Simulation summary

PBE run on potassium bismuth zirconium oxide (KBiZr2O6) [Pmm2] finished: a-axis lattice constant = 4.144 Å, cell parameter along the b axis = 8.415 Å, c-axis length = 4.252 Å, crystallographic density Dx = 5.897 g/cm^3, mean nearest-neighbour distance = 2.157 Å, shortest O nearest-neighbour distance = 1.983 Å
PBEsol run on magnesium oxide (MgO) [Fm-3m] finished: formation energy per atom = -2.79 eV atom⁻¹; vs measured: formation enthalpy = -143.84 kcal/mol (periclase)
PBE run on FeCo2Ni intermetallic [P4/mmm] finished: formation energy per atom = -0.03 eV atom⁻¹
PBE run on TiTaNbCo9 [P4mm], -1% biaxial strain in the (001) plane finished: a-axis lattice constant = 3.579 Å, c-axis length = 10.93 Å, crystallographic density Dx = 10.11 g/cm^3, mean nearest-neighbour distance = 2.528 Å, shortest Co nearest-neighbour distance = 2.525 Å, first-shell Co bond distance (max.) = 2.577 Å
PBE run on HfTaCN [P3m1], P3m1 order with 62% unlike pairs finished: electronic density of states near the Fermi level (within about 0.4 eV) = 0.572 states/eV per atom
PBE run on SnS2, sheet, +3% biaxial strain in its plane finished: mean nearest-neighbour distance = 2.629 Å, vertical height h between the lowest and highest atoms = 2.881 Å, shortest Sn nearest-neighbour distance = 2.629 Å, first-shell Sn bond distance (max.) = 2.629 Å
LDA run on rocksalt PbTe finished: formation energy per atom = -0.37 eV atom⁻¹; vs measured: formation enthalpy = -69.1 kJ/mol
PET-MAD-S 1.6+D3(BJ) (machine-learned potential) run on Zn2SeTe [P-4m2], +2% uniaxial strain along [110], other dimensions held finished: minimum optical phonon frequency ω_min at the Γ point (imaginary modes negative) = 67.98 cm-1